Simulation summary

According to r²SCAN molecular dynamics, one impact of a neutral 25 eV Ar atom on Si(100)-(2×1), with one Cl on each dimer atom, after 3.4 exchanges per nm² of Cl for F (incident along the normal, on a line that passes 1.55 Å from F 1.5 Å above the top and 1.89 Å from Si at the top, slab at 0 K, depths below the host's highest atom, negative above it) (remark: one trajectory, not a mean) has a kinetic energy carried by the projectile 38.6 fs into the trajectory of 17.83 eV, a kinetic energy carried by the projectile 45.5 fs into the trajectory of 15.32 eV, a kinetic energy carried by the projectile 65 fs into the trajectory of 6.05 eV, a kinetic energy carried by the projectile 84.9 fs into the trajectory of 0.64 eV, a kinetic energy carried by the projectile 251.6 fs into the trajectory of 0.19 eV and a kinetic energy carried by the projectile 374.5 fs into the trajectory of 1.17 eV.
At the r²SCAN ΔSCF level, the W-vacancy pair (W_Hf–V_O) in ordered Hf0.5Zr0.5O2 in Pc, No. 7 (polar orthorhombic phase, Hf and Zr in alternate (001) planes, charge +2, on the O site with 2 Hf at 2.13 to 2.25 Å and 2 Zr at 2.13 to 2.26 Å, atom: Hf with 6 O at 2.01 to 2.22 Å, 2.4 Å from the defect) (remark: such values missed their lab check, which had only other elements; the ground state's spin is unsure; the frozen core may make Hf's shifts 10 to 20% too large) shows a Hf 4f core-level shift relative to the perfect crystal of -0.05 eV, a Hf 4f initial-state CLS vs. defect-free bulk of 0.03 eV and a core-hole screening component of the hafnium 4f XPS chemical shift vs. the defect-free crystal of -0.08 eV.
At the rev-vdW-DF2 level, adsorbed Si3H8 reacting with adsorbed Cl to give adsorbed SiH3SiH2SiH2 plus adsorbed HCl on the Si-terminated (10-12) surface of NbSi2 precovered with 9.1 Cl per nm² (simulation cell of 1.53 nm² in the surface plane) (remark: this method missed its lab check on clean surfaces' barriers; the surface itself rearranges; an adsorbed state may be short-lived; it may split as it lands; the layer rearranges into a higher form than its reference, and a lower one may exist; the layer has a lower arrangement that the search missed; the barrier may be too high, as the path starts above the reactants' lowest state; the search may have missed a lower arrangement of the layer; may include a further rebuilding of the surface) shows a ΔE‡ from the separately adsorbed reactants of 2.36 eV.
According to optB88-vdW//rev-vdW-DF2, CH3CH2I adsorbed on the (0001) surface of ruthenium precovered with 0.6 p-cymene per nm² (1.59 nm² cell, cymene: p-cymene) (remark: the same calculation in rev-vdW-DF2 missed its lab check on clean surfaces) has an adsorption energy (negative values indicate binding) of -1.34 eV.
According to DFT (r2SCAN), Ge dangling bond with two Ge and one O back bonds near the Ge(001)/Al2O3 interface (0.3 Å into the Ge from interface 2, the lower (001) face of Ge against Al2O3, total charge 0, reaction: Ge-H + HF → Ge-F + H2) (remark: one path at one site in one model; the reactants have a lower arrangement; the products have a lower arrangement; only H's modes are counted; not checked against measurements) has a zero-point energy contribution to the forward reaction barrier for hydrogen (¹H) of -0.103 eV, a zero-point energy contribution to the forward reaction barrier for deuterium of -0.073 eV, a ZPE(transition state) − ZPE(final state) for hydrogen of -0.051 eV, a ΔZPE‡_rev (D) of -0.036 eV, a reaction-energy shift from zero-point motion for ¹H of -0.052 eV and a ΔZPE of reaction for D of -0.037 eV.
At the r²SCAN molecular dynamics level, the recoil ejection of Mo from the surface of initially bare Mo(100), then modified (added S: 1.3 per nm²) (kick along the outward normal to the Mo atom, which has 9 Mo-Mo and 1 Mo-S bonds to the surface and lies 1.42 Å below the highest atom, 0.79 nm² cell at 0 K, one trajectory after a recoil of 7.485 eV) shows a magnetization integrated over the atomic spheres of the Mo at 160.99 fs of 4.48 Bohr magnetons and a magnetization integrated over the atomic spheres of the Mo at 207.7 fs of 4.53 Bohr magnetons.
According to hybrid DFT (HSE06), N3≡Si• + SH near the polar-face Si3N4/GaN interface (interface 2 between GaN (N face, (000-1)) and amorphous Si3N4, 5.1 Å into the Si3N4) (remark: one site in one model; the site was built around H, so may be tight; a lower structure may be missing; the passivant also bonds to other atoms; its rebonding leaves an atom further out short of a bond; its depth differs with its charge; not checked against measurements) has a passivation reaction energy (negative if exothermic) exchanging atoms with orthorhombic S8 and H2 molecules (Fermi level at mid-gap of GaN) of -1.41 eV and a ΔE_pass for H2S → 1/2 H2 passivation (exothermic < 0), EF at midgap of GaN of -0.98 eV.
According to rev-vdW-DF2//r²SCAN+rVV10, the ligand transfer F* + In(CH3)3 → CH3* + InF(CH3)2, which hands CH3 to a top Li atom (originally bonded to 5 F) on LiF(100) (1.18 nm² cell) (remark: not checked against measurements) has an adsorption energy before reaction (negative if bound) of -0.56 eV.